At the TPSS level, monoclinic ordered Sn0.5Si0.5O2 in Pc, no. 7 (+2% biaxial strain in the (001) plane, other dimensions held) shows an elastic strain energy of 3.055 meV atom⁻¹ and an average in-plane stress (tensile positive) of 1.751 GPa.
According to PET-OMat-S (machine-learned potential), Ru2PtNi in Cmmm (remark: without LO-TO splitting) has a highest phonon wavenumber at q = 0 (without LO–TO splitting) of 231 cm-1.
At the GGA-PBE level, monoclinic C3 Nb4 W2 in C2/m, no. 12 shows an E_form of -0.41 eV atom⁻¹.
According to LAK, tetragonal Al1 Ga2 O6 Sc1 in P4/mmm, no. 123 (remark: doubtful: it includes the strain energy of another functional's geometry) has an E_form of -1.66 eV atom⁻¹.
According to PW91, rhombohedral C1 Hf1 N1 Zr1 in R3m, no. 160 (+2% biaxial strain in the (0001) plane, other dimensions held) has a D(E) averaged from about 0.2 eV below to about 0.2 eV above EF of 0.253 states/eV per atom and an average Fermi velocity of 8.145 10⁵ m/s.
At the B3LYP level, monoclinic ordered W0.25Mo0.75O3 in Pm, no. 6 (+2.4% biaxial strain in the (001) plane) shows a calculated band gap of 3.36 eV.
According to MACE-MPA-0 (machine-learned potential), orthorhombic Ga1 In2 P1 Sb2 in Imm2, no. 44 has a mean atomic volume of 30.5 Å³/atom.
According to HSE06@PBE, Li2CdZnP2 in R3m (-2% biaxial strain in the (0001) plane) has a calculated band gap of 1.77 eV.
At the LDA level, TiS2 in P-3m1 (on the lattice of HfS2) shows an isotropic shear modulus μ (Hill approximation) of 19.74 GPa, a Young's modulus (Voigt–Reuss–Hill average) of 41.67 GPa, a single-crystal elastic constant C11 of 100.2 GPa, a single-crystal elastic constant C12 of 8.42 GPa, a single-crystal elastic constant C13 of -3.90 GPa and a single-crystal elastic constant C33 of 10.49 GPa.
According to GGA-PBE, hexagonal K6 Te4 Zn1 in P63mc, no. 186 has a directionally averaged hole effective mass (harmonic mean) of 0.779 m0.
According to PBE+D3(BJ), trigonal ordered W0.5Mo0.5S1.5Te0.5 in P3m1, no. 156 (-3% biaxial strain in the (0001) plane) has an elastic strain energy of 29.78 meV atom⁻¹ and an average in-plane stress (tensile positive) of -8.738 GPa.
According to GGA-PBEsol, trigonal As3 Ga2 In1 in P3m1, no. 156 (-0.8% biaxial strain in the (10-10) plane) has a length of lattice vector c of 10.01 angstrom, a volumetric mass density of 5.460 g cm⁻³, a ⟨dNN⟩ of 2.467 angstrom, a min. As–1NN distance of 2.432 angstrom, a d_max from As to its first coordination shell of 2.615 angstrom and an ε⊥ (normal to the (10-10) plane) of 0.592 %.